LDA gives wurtzite Ga₀.₇₅Sc₀.₂₅N alloyed with La at 12.5% of the cation sites (stress-free, one quasi-random Ga30Sc12La6N48 cell, single domain) (remark: not checked against measurements) a stiffness coefficient C11 of 225 GPa, a stiffness coefficient C12 of 133 GPa, a stiffness coefficient C13 of 113 GPa, a stiffness coefficient C33 of 203 GPa and a stiffness coefficient C44 of 61 GPa.

LDA gives polar orthorhombic (Pca21) ZrO₂ with Ba on 6.25% of the cation sites and compensating vacancies on 3.12% of the O sites ((111) film at -2% biaxial strain, one quasi-random Zr30Ba2O62 cell, single domain, axis 1 the long one and 3 along the polarization as counted from fluorite) (remark: not checked against measurements) a stiffness coefficient C11 of 386 GPa, a stiffness coefficient C22 of 310 GPa, a stiffness coefficient C33 of 294 GPa, a stiffness coefficient C23 of 95 GPa, a stiffness coefficient C13 of 123 GPa and a stiffness coefficient C12 of 158 GPa.

PBEsol predicts that Sc-substituted wurtzite AlN (41.7% of all cation sites) with substitution limited to every second c-plane cation layer (stress-free, Al28Sc20N48 cell, single domain) has a stiffness coefficient C11 of 280 GPa, a stiffness coefficient C12 of 131 GPa, a stiffness coefficient C13 of 132 GPa, a stiffness coefficient C33 of 190 GPa and a stiffness coefficient C44 of 79 GPa.

PBEsol gives wurtzite AlN with Ca on 4.17% of the cation sites and Sn on 4.17% of the cation sites (stress-free, one quasi-random Al44Ca2Sn2N48 cell, single domain) (remark: not checked against measurements) a stiffness coefficient C11 of 346 GPa, a stiffness coefficient C12 of 131 GPa, a stiffness coefficient C13 of 108 GPa, a stiffness coefficient C33 of 321 GPa and a stiffness coefficient C44 of 101 GPa.

PBEsol gives polar orthorhombic (Pca21) ZrO₂ with Zn on 3.12% of the cation sites and compensating vacancies on 1.56% of the O sites ((111) film at 0% biaxial strain, one quasi-random Zr31ZnO63 cell, single domain, axis 1 the long one and 3 along the polarization as counted from fluorite) (remark: not checked against measurements) a stiffness coefficient C11 of 337 GPa, a stiffness coefficient C22 of 357 GPa, a stiffness coefficient C33 of 357 GPa, a stiffness coefficient C23 of 122 GPa, a stiffness coefficient C13 of 106 GPa and a stiffness coefficient C12 of 132 GPa.

PBEsol predicts that polar orthorhombic (Pca21) Hf₀.₅Zr₀.₅O₂ with Gd on 12.5% of the cation sites and compensating vacancies on 3.12% of the O sites ((001) film at +2% biaxial strain, one quasi-random Hf14Zr14Gd4O62 cell, single domain, axis 1 the long one and 3 along the polarization as counted from fluorite) (remark: not checked against measurements) has a stiffness coefficient C11 of 234 GPa, a stiffness coefficient C22 of 321 GPa, a stiffness coefficient C33 of 324 GPa, a stiffness coefficient C23 of 105 GPa, a stiffness coefficient C13 of 81 GPa and a stiffness coefficient C12 of 75 GPa.

LDA predicts that Mg/O co-substituted wurtzite Al₀.₆₇Sc₀.₃₃N (4.17% of cation sites Mg, 4.17% of anion sites O) (stress-free, one quasi-random Al30Sc16Mg2N46O2 cell, single domain) (remark: not checked against measurements) has a stiffness coefficient C11 of 304 GPa, a stiffness coefficient C12 of 161 GPa, a stiffness coefficient C13 of 141 GPa, a stiffness coefficient C33 of 163 GPa and a stiffness coefficient C44 of 105 GPa.

PBEsol predicts that Zn/Zr co-substituted wurtzite GaN with cation-site fractions of 16.7% Zn and 16.7% Zr ((0001) film at 0% biaxial strain, one quasi-random Ga32Zn8Zr8N48 cell, single domain) (remark: not checked against measurements) has a stiffness coefficient C11 of 278 GPa, a stiffness coefficient C12 of 130 GPa, a stiffness coefficient C13 of 111 GPa, a stiffness coefficient C33 of 251 GPa and a stiffness coefficient C44 of 71 GPa.

r2SCAN+rVV10 predicts that wurtzite AlN with silicon substituted on 6.25% of cation sites and a compensating cation-vacancy concentration of 2.08% of cation sites ((0001) film at +2% biaxial strain, one quasi-random Al44Si3N48 cell, single domain) (remark: not checked against measurements) has a stiffness coefficient C11 of 360 GPa, a stiffness coefficient C12 of 107 GPa, a stiffness coefficient C13 of 102 GPa, a stiffness coefficient C33 of 316 GPa and a stiffness coefficient C44 of 126 GPa.

LDA predicts that Mg/Ti co-substituted wurtzite AlN with cation-site fractions of 8.33% Mg and 8.33% Ti ((0001) film at -2% biaxial strain, one quasi-random Al40Mg4Ti4N48 cell, single domain) (remark: not checked against measurements) has a stiffness coefficient C11 of 388 GPa, a stiffness coefficient C12 of 171 GPa, a stiffness coefficient C13 of 125 GPa, a stiffness coefficient C33 of 356 GPa and a stiffness coefficient C44 of 96 GPa.

HSE06 predicts that In,Nb-codoped polar orthorhombic ZrO₂ (Pca2₁) with 12.5% In and 12.5% Nb on the cation sites (stress-free, one quasi-random Zr24In4Nb4O64 cell, single domain, axis 1 the long one and 3 along the polarization as counted from fluorite) (remark: not checked against measurements) has a stiffness coefficient C11 of 221 GPa, a stiffness coefficient C22 of 364 GPa, a stiffness coefficient C33 of 361 GPa, a stiffness coefficient C23 of 115 GPa, a stiffness coefficient C13 of 49 GPa and a stiffness coefficient C12 of 82 GPa.

r2SCAN+rVV10 gives polar orthorhombic (Pca21) HfO2 with Sc on 6.25% of the cation sites and compensating vacancies on 1.56% of the O sites ((001) film at +1% biaxial strain, one quasi-random Hf30Sc2O63 cell, single domain, axis 1 the long one and 3 along the polarization as counted from fluorite) (remark: not checked against measurements) a stiffness coefficient C11 of 348 GPa, a stiffness coefficient C22 of 394 GPa, a stiffness coefficient C33 of 387 GPa, a stiffness coefficient C23 of 123 GPa, a stiffness coefficient C13 of 102 GPa and a stiffness coefficient C12 of 125 GPa.

HSE06 gives polar orthorhombic (Pca21) Hf0.5Zr0.5O2 with Sc on 12.5% of the cation sites and Nb on 12.5% of the cation sites (stress-free, one quasi-random Hf12Zr12Sc4Nb4O64 cell, single domain, axis 1 the long one and 3 along the polarization as counted from fluorite) (remark: not checked against measurements) a stiffness coefficient C11 of 306 GPa, a stiffness coefficient C22 of 391 GPa, a stiffness coefficient C33 of 387 GPa, a stiffness coefficient C23 of 121 GPa, a stiffness coefficient C13 of 77 GPa and a stiffness coefficient C12 of 111 GPa.

LDA predicts that polar orthorhombic (Pca21) ZrO₂ with Ta on 12.5% of the cation sites and N on 6.25% of the anion sites (stress-free, one quasi-random Zr28Ta4O60N4 cell, single domain, axis 1 the long one and 3 along the polarization as counted from fluorite) (remark: not checked against measurements) has a stiffness coefficient C11 of 412 GPa, a stiffness coefficient C22 of 406 GPa, a stiffness coefficient C33 of 396 GPa, a stiffness coefficient C23 of 142 GPa, a stiffness coefficient C13 of 133 GPa and a stiffness coefficient C12 of 166 GPa.

r2SCAN+rVV10 gives wurtzite GaN (stress-free, single domain) a stiffness coefficient C11 of 365 GPa, a stiffness coefficient C12 of 137 GPa, a stiffness coefficient C13 of 98 GPa, a stiffness coefficient C33 of 404 GPa and a stiffness coefficient C44 of 97 GPa.

HSE06 predicts that wurtzite GaN alloyed with B at 6.25% of the cation sites (stress-free, one quasi-random Ga45B3N48 cell, single domain) (remark: not checked against measurements) has a stiffness coefficient C11 of 382 GPa, a stiffness coefficient C12 of 136 GPa, a stiffness coefficient C13 of 100 GPa, a stiffness coefficient C33 of 416 GPa and a stiffness coefficient C44 of 106 GPa.

LDA gives polar orthorhombic (Pca21) HfO2 ((111) film at +2% biaxial strain, single domain, axis 1 the long one and 3 along the polarization as counted from fluorite) (remark: not checked against measurements) a stiffness coefficient C11 of 370 GPa, a stiffness coefficient C22 of 403 GPa, a stiffness coefficient C33 of 395 GPa, a stiffness coefficient C23 of 127 GPa, a stiffness coefficient C13 of 108 GPa and a stiffness coefficient C12 of 138 GPa.

r2SCAN+rVV10 predicts that polar orthorhombic (Pca21) Hf0.5Zr0.5O2 with Ge on 3.12% of the cation sites and Ti on 3.12% of the cation sites (stress-free, one quasi-random Hf15Zr15GeTiO64 cell, single domain, axis 1 the long one and 3 along the polarization as counted from fluorite) (remark: not checked against measurements) has a stiffness coefficient C11 of 322 GPa, a stiffness coefficient C22 of 384 GPa, a stiffness coefficient C33 of 384 GPa, a stiffness coefficient C23 of 123 GPa, a stiffness coefficient C13 of 89 GPa and a stiffness coefficient C12 of 118 GPa.

LDA gives wurtzite AlN alloyed with Y at 33.3% of the cation sites ((0001) film at +3% biaxial strain, one quasi-random Al32Y16N48 cell, single domain) (remark: not checked against measurements) a stiffness coefficient C11 of 234 GPa, a stiffness coefficient C12 of 119 GPa, a stiffness coefficient C13 of 117 GPa, a stiffness coefficient C33 of 189 GPa and a stiffness coefficient C44 of 94 GPa.

LDA predicts that polar orthorhombic (Pca21) ZrO2 with Ga on 6.25% of the cation sites and compensating vacancies on 1.56% of the O sites (stress-free, one quasi-random Zr30Ga2O63 cell, single domain, axis 1 the long one and 3 along the polarization as counted from fluorite) (remark: not checked against measurements) has a stiffness coefficient C11 of 346 GPa, a stiffness coefficient C22 of 390 GPa, a stiffness coefficient C33 of 390 GPa, a stiffness coefficient C23 of 137 GPa, a stiffness coefficient C13 of 118 GPa and a stiffness coefficient C12 of 148 GPa.

r2SCAN+rVV10 predicts that Zn/Si co-substituted wurtzite AlN with cation-site fractions of 8.33% Zn and 8.33% Si ((0001) film at -2% biaxial strain, one quasi-random Al40Zn4Si4N48 cell, single domain) (remark: not checked against measurements) has a stiffness coefficient C11 of 435 GPa, a stiffness coefficient C12 of 169 GPa, a stiffness coefficient C13 of 112 GPa, a stiffness coefficient C33 of 437 GPa and a stiffness coefficient C44 of 109 GPa.

LDA predicts that Mg/Hf co-substituted wurtzite GaN with cation-site fractions of 12.5% Mg and 12.5% Hf (stress-free, one quasi-random Ga36Mg6Hf6N48 cell, single domain) (remark: not checked against measurements) has a stiffness coefficient C11 of 305 GPa, a stiffness coefficient C12 of 138 GPa, a stiffness coefficient C13 of 116 GPa, a stiffness coefficient C33 of 274 GPa and a stiffness coefficient C44 of 81 GPa.

LDA predicts that ZrO₂:Ge (Pca2₁, Ge on 6.25% of cation sites) ((111) film at 0% biaxial strain, one quasi-random Zr30Ge2O64 cell, single domain, axis 1 the long one and 3 along the polarization as counted from fluorite) (remark: not checked against measurements) has a stiffness coefficient C11 of 351 GPa, a stiffness coefficient C22 of 378 GPa, a stiffness coefficient C33 of 378 GPa, a stiffness coefficient C23 of 135 GPa, a stiffness coefficient C13 of 118 GPa and a stiffness coefficient C12 of 143 GPa.

r2SCAN+rVV10 predicts that Hf₀.₅Zr₀.₅O₂:Sn (Pca2₁, Sn on 12.5% of cation sites) (stress-free, one quasi-random Hf14Zr14Sn4O64 cell, single domain, axis 1 the long one and 3 along the polarization as counted from fluorite) (remark: not checked against measurements) has a stiffness coefficient C11 of 302 GPa, a stiffness coefficient C22 of 387 GPa, a stiffness coefficient C33 of 369 GPa, a stiffness coefficient C23 of 116 GPa, a stiffness coefficient C13 of 67 GPa and a stiffness coefficient C12 of 117 GPa.